First-principles data

[LDA on r2SCAN+rVV10 geometries] free-standing (101) slab of tetragonal (P42/nmc) HfO2 with 5 cation layers, 1 adsorbed HCl per face per 45 Å² surface unit cell, indices based on a 3.6 × 3.6 × 5.2 Å unit cell (remark: not checked against measurements; sensitive to the arrangement of H): magnitude of the vacuum-level step across the film = 0.00 eV
[PBEsol on r2SCAN+rVV10 geometries] substrate-free ZrO2 film with a thickness of 8 cation layers, cut parallel to the (110) plane of the polar Pca21 crystal, P ∥ c, 3 H2O(ads) per face, 37 Å² cell (remark: not checked against measurements; sensitive to the arrangement of H): magnitude of the vacuum-level step across the film = 0.01 eV
[LDA on r2SCAN+rVV10 geometries] a free-standing (110) film of 4 cation layers cut from rutile (P42/mnm) TiO2, 2×1 cell, with 5 H2O taken up on each face per 38 Å² cell (remark: not checked against measurements; some molecules are loosely bound and turn easily; sensitive to the arrangement of H): magnitude of the vacuum-level step across the film = 0.00 eV
[HSE06 on r2SCAN+rVV10 geometries] substrate-free Hf0.5Zr0.5O2 film with a thickness of 6 cation layers, cut parallel to the (010) plane of the polar Pca21 crystal, Ps along c, interleaved Hf and Zr atomic layers, double-sided NH3 adsorption, 1 per side per 27 Å² cell (remark: not checked against measurements; sensitive to the arrangement of H): magnitude of the vacuum-level step across the film = 0.00 eV, ionisation potential shift relative to the clean slab (measured from the bulk valence band maximum, averaged over the two faces) = -2.09 eV